Calculated properties

Q: What does LDA (VWN) give for MgMnPt2 (Pmmm) (at 1.5 GPa)?
A: The magnetization M is 0.0 μB per atom.